DFT results

Within MACE-MPA-0 (machine-learned potential), Sr6GeO8 [Fm-3m] is found to have a bulk modulus of 87 GPa.
Within r2SCAN, the (110) surface of SrCaGe [F-43m] (13.0 Å film) is found to have a surface energy of 0.7 J/m².
Within PBEsol, the (110) facet of cubic TiMn2Sb [Fm-3m] (d_slab = 4.2 Å) (remark: doubtful) is found to have a net magnetic moment of 0.8 μB per atom.
The (11-20) facet of rhombohedral Ti2CSb [R-3m] (d_slab = 9.6 Å) was studied in r2SCAN, where its mean distance to the nearest neighbour equals 2.293 Å, its distance between the film's outermost nuclei equals 8.764 Å and its shortest distance between two atoms equals 2.030 Å.
Ta incorporated on the W sublattice (Ta_{W}) in tetragonal Ba2MnWO6 [I4/mmm] (substituted fraction x = 1/4) was studied in PBEsol (remark: not the ground state), where its lattice constant a equals 5.761 Å, its lattice constant c equals 8.062 Å, its mean distance from the doped site to its 6 nearest neighbours equals 1.996 Å and its change in volume per atom equals -0.912 %.
Within r2SCAN, a neutral native Ta interstitial (Ta_{i}) in hexagonal TaNbInC [P-6m2] (supercell size: 32 atoms, reference: pure elements) is found to have a formation energy of 6.7 eV.
Within HSE12s, hexagonal Ti3Nb3Ge2Si [P-62m] is found to have a density of states within about 0.2 eV of the Fermi level of 0.446 states/eV per atom.
Within HISS+SOC, a neutral missing O atom (v_{O}) (site 1 of 2) in tetragonal Sr2Ti2O5 [P4/mmm] (36-atom supercell) is found to have a density of states within about 0.4 eV of the Fermi level of 0.165 states/eV per atom.